First-principles data

[r²SCAN+U] cubic perovskite PbVO3: average net Bader charge per Pb atom = 1.48 e, average net Bader charge per V atom = 2.19 e, average net Bader charge per O atom = -1.22 e
[r2SCAN] Ta5Nb2W5 (C2/m): average net Bader charge per Ta atom = 0.43 e, average net Bader charge per Nb atom = 0.46 e, average net Bader charge per W atom = -0.61 e
[r²SCAN+U] K2Cu3(SeO3)4 (P-1): average net Bader charge per K atom = 0.89 e, average net Bader charge per Cu atom = 1.25 e, average net Bader charge per Se atom = 2.01 e, average net Bader charge per O atom = -1.13 e
[r2SCAN] CaCo4Sn6 (I-42m): average net Bader charge per Ca atom = 1.36 e, average net Bader charge per Co atom = -0.48 e, average net Bader charge per Sn atom = 0.10 e
[r²SCAN+rVV10] Fr3Al2As3 (P21/m): average net Bader charge per Fr atom = 0.71 e, average net Bader charge per Al atom = 1.98 e, average net Bader charge per As atom = -2.03 e
[r2SCAN] Ti4VCo3 (Pmmm): average net Bader charge per Ti atom = 1.16 e, average net Bader charge per V atom = -0.37 e, average net Bader charge per Co atom = -1.43 e
[r2SCAN] SrAu2(SO4)4 (C2/c): average net Bader charge per Sr atom = 1.78 e, average net Bader charge per Au atom = 1.32 e, average net Bader charge per S atom = 4.05 e, average net Bader charge per O atom = -1.29 e
[r2SCAN] Sr3Y2Ge3O12 (Ia-3d): average net Bader charge per Sr atom = 1.63 e, average net Bader charge per Y atom = 2.26 e, average net Bader charge per Ge atom = 2.43 e, average net Bader charge per O atom = -1.39 e